Simulation summary

According to PBEsol, Zn substituting for Al in AlBP2 (space group Pmn21) (1 in 8) has a ΔE_sub of 0.6 eV.

According to PET-OMAD-S (machine-learned potential), Sb_Te (next to 3 Cd and 1 Zn) in Cd5ZnTe6 (space group I222, orthorhombic) (substitution level 1/12) has a ΔE_sub of 1.0 eV.

According to PET-OMat-S (machine-learned potential), Zr_Sc in MgScCrS4 (space group Imma, orthorhombic) (substitution level 1/4) has a ΔE_sub of 0.7 eV.

According to r2SCAN, Co_Ge in GeSe2 (space group I-42d, tetragonal) (substitution level 1/10) has a ΔE_sub of 1.4 eV.

At the PET-OMat-S+D3(BJ) (machine-learned potential) level, Ir_S (site 2 of 3) in TiS3 (space group P21/m, monoclinic) (substitution level 1/24) shows a ΔE_sub of 2.4 eV.

At the SevenNet-l3i5 (machine-learned potential) level, N substituting for O (next to 1 Hf and 2 Zr) in HfZr2TiO8 (space group C2/m) (1 in 24) shows a ΔE_sub of 5.2 eV.

At the HSE06 level, Ir_Si (site 2 of 2) in coesite (SiO2) (substitution level 1/8) shows a ΔE_sub of 10.1 eV.

According to PBEsol, Zn substituting for Mg in Ca2MgS3 (space group P-3m1) (1 in 4) has a ΔE_sub of 2.1 eV.

At the SevenNet-0 (machine-learned potential) level, Sc substituting for Hf in YHfGe (space group P4/nmm) (1 in 8) shows a ΔE_sub of -0.2 eV.

At the PET-OMat-S (machine-learned potential) level, Bi_Te (site 3 of 3) in HfZr2Se3Te3 (space group P3m1, trigonal) (substitution level 1/12) (remark: doubtful: it includes the strain energy of another functional's geometry) shows a ΔE_sub of 1.4 eV.

At the r2SCAN level, Y_Pd in delta-Pd2Al3 (space group P-3m1, trigonal) (substitution level 1/18) shows a ΔE_sub of 3.7 eV.

According to HSE06, K_Sr in SrP4 (space group P-1, triclinic) (substitution level 1/6) has a ΔE_sub of 2.5 eV.

According to PBEsol, Ga_B in AgBC4N4 (space group P-43m, cubic) (substitution level 1/4) has a ΔE_sub of 1.3 eV.

According to HSE06, Cd substituting for In (site 1 of 3) in Au4In7Bi (space group P-43m) (1 in 14) has a ΔE_sub of 0.0 eV.

According to PET-OMat-S (machine-learned potential), Ni substituting for Pd (site 3 of 7) in Pd13Cu3 (space group Amm2) (1 in 26) has a ΔE_sub of 0.1 eV.

According to PET-OMat-S (machine-learned potential), Ba_Sr in Sr2H3NO6 (space group P-62m, hexagonal) (substitution level 1/4) has a ΔE_sub of 0.3 eV.

At the PET-OMat-S (machine-learned potential) level, Mo_W (3-fold site) in Nb2WAlC2 (space group P3m1, trigonal) (substitution level 1/8) shows a ΔE_sub of -0.4 eV.

At the PET-MAD-S 1.6 (machine-learned potential) level, Ga substituting for Zn in stannite Cu2ZnGeSe4 (space group I-42m) (1 in 4) shows a ΔE_sub of 0.6 eV.

At the HSE06 level, Ag_Ca in CaMgSc4O8 (space group R3m, rhombohedral) (substitution level 1/4) shows a ΔE_sub of 6.7 eV.

According to PBEsol, Ni_Au in TiAu4Zn3 (space group P4/mmm, tetragonal) (substitution level 1/16) has a ΔE_sub of 0.1 eV.

According to r2SCAN, As_Te in zinc-blende MgTe (substitution level 1/16) has a ΔE_sub of 2.3 eV.

According to HSE06+D3(BJ), As substituting for S (3-fold site) in Sb2S2Se (space group C2/m) (1 in 12) (remark: doubtful: it includes the strain energy of another functional's geometry) has a ΔE_sub of 1.5 eV.

At the PBEsol level, Ta_Ti (12-fold site) in Ti5Co2 (space group P-1, triclinic) (substitution level 1/20) shows a ΔE_sub of 0.5 eV.

According to HSE06, Re_Mn in MnZnGa2 (space group P4/mmm, tetragonal) (substitution level 1/8) has a ΔE_sub of 1.2 eV.